Computed values

| Crystal | Symmetry | Theory | Relative energy of a competing P63/mcm phase (this structure = 0) [eV atom⁻¹] |
|---|---|---|---|
| Zr5Al3 | I4/mcm | rev-vdW-DF2 | 0.021 |